DFT results

r2SCAN+rVV10 predicts that ordered Hf0.5Ti0.5N (P4/mmm, no. 123) has a contrast of the reflectance between polarisations at 633 nm of 5 points. r2SCAN gives Ag2ZnGa (Imm2, no. 44) a shear modulus of 37 GPa and a Young's modulus of 98 GPa. r2SCAN with the coupling to phonons gives Cu6Zn2Ge (P-1, no. 2) a Sommerfeld coefficient γ in r2SCAN of 7.09 mJ/(mol K²). r2SCAN gives CaSc2O4 (Cmcm, no. 63) a net magnetic moment of 0.00 μB per atom. r2SCAN+rVV10 predicts that La4Sb3S (R-3m) has a shear modulus of 36 GPa and a Young's modulus of 90 GPa. r2SCAN+rVV10 gives Sc2GeTe4 (C2/m, no. 12) a density of 5.46 g/cm³, an energy above competing phases of 47 meV/atom and a cohesive energy of 4.22 eV/atom. HSE06 predicts that KBiO2 (C2/c, no. 15) has a calculated band gap of 2.87 eV. HSE06 gives Pb5TeO8 (P2_1/c, no. 14) a net magnetic moment of 0.00 μB per atom. r2SCAN predicts that YTa2N4 (Cmcm, no. 63) has a density of 10.30 g/cm³, an energy above competing phases of -86 meV/atom, a cohesive energy of 7.17 eV/atom and a states at Fermi level of 0.16 per eV per atom. r2SCAN gives CaMn2O4 (Pbcm) a formation energy of -2.50 eV per atom. Meep, on r2SCAN with the gap of HSE06 predicts that cubic perovskite BaSnO3 has an efficiency of a flat lens's zone at 532 nm of 29.5 %. linear response in r2SCAN predicts that Pb2La4I2Cl (P-3m1, no. 164) has an electron-phonon coupling λ of 0.35. HSE06 predicts that SnSiO4 (I-4, no. 82) has a strength of the strongest infrared line in HSE06 of 2110 km/mol per formula unit, a strength per volume of all the infrared lines in HSE06 of 37.97 km/mol per Å³, a share of the strongest infrared line in the strength of all, in HSE06 of 50 % and a frequency of the strongest infrared line in HSE06 of 975 cm⁻¹. r2SCAN gives Y3CBi (Cmcm, no. 63) a calculated band gap of 0.00 eV. r2SCAN predicts that In6IrO12 (R-3, no. 148) has a net magnetic moment of 0.00 μB per atom. HSE06 predicts that La3GaSe6 (Cmc2_1, no. 36) has a formation energy of -1.90 eV per atom. r2SCAN gives Pr2MgGe3 (Pnma, no. 62) a formation energy of -0.77 eV per atom. r2SCAN+rVV10 gives Cs2Ag2HfS4 (C222, no. 21) a shear modulus of 16 GPa and a Young's modulus of 40 GPa. AMSET (on r2SCAN's bands) gives Mg3TeO6 (R-3, no. 148) (wavelength: 213, thickness: 1200, diameter: 40, bias: 3, gap: G0W0, bands: semilocal) a mobility of electrons in the photodiode of 110.9 cm²/(V s) and a mobility of holes in the photodiode of 3.8 cm²/(V s). Boltzmann equation in r2SCAN gives Zn2OS (I-42d, no. 122) a share of the lattice thermal conductivity that is tunnelling between modes at 300 K by the Boltzmann equation in r2SCAN of 0.97 %, a ratio of the best direction's lattice thermal conductivity to the worst's at 300 K by the Boltzmann equation in r2SCAN of 1.07, a lattice thermal conductivity in its worst direction at 300 K by the Boltzmann equation in r2SCAN of 20.62 W/(m K), a mean width of the phonons, as a share of their frequency, at 300 K by the Boltzmann equation in r2SCAN of 1.40 % and a mean lattice thermal conductivity in r2SCAN at 300 K of 21.1 W/(m K). r2SCAN gives YZr3Ir2 (100) (Fd-3m, no. 227) a surface energy of 1.62 J/m². strained cells' levels (r2SCAN, without spin-orbit coupling) gives Ba2SiTe4 (P2_1/m, no. 11) a holes' deformation potential of 3.1 eV. r2SCAN predicts that Mg2AsN3 (Cmc2_1, no. 36) (remark: without LO-TO splitting) has a highest zone-center phonon frequency of 838 cm⁻¹. HSE06 gives AgZnInTe3 (C222) a calculated band gap of 0.98 eV. r2SCAN gives TiWTc (Cmcm, no. 63) a net magnetic moment of 0.00 μB per atom. HSE06 predicts that KSn (I4_1/acd, no. 142) has a calculated least direct gap of 1.34 eV. r2SCAN predicts that Y2SiH (Cmcm) has a density of 4.33 g/cm³, an energy above competing phases of 90 meV/atom, a cohesive energy of 4.53 eV/atom and a states at Fermi level of 0.49 per eV per atom. r2SCAN predicts that M-type LuTaO4 has a formation energy of -3.52 eV per atom. Boltzmann equation in the hybrid HSE06 gives Zn2NiSeO6 (R3, no. 146) (temperature: 300) a mean width of the phonons, as a share of their frequency, at 300 K by the Boltzmann equation in HSE06 of 2.49 % and a share of the lattice thermal conductivity that is tunnelling between modes at 300 K by the Boltzmann equation in HSE06 of 6.88 %. r2SCAN predicts that Li3Nb3TeO12 (P1, no. 1) has a bulk modulus of 115 GPa. HSE06 predicts that ordered In0.75Ga0.25N (Cm, no. 8) (remark: or more) has a least vertical distance from the electrons' band to the next, near its edge, in HSE06 of 3 eV. r2SCAN+rVV10 gives ordered Mg0.25Zn0.75Se (I-42m, no. 121) a volume of 23.3 Å³ per atom.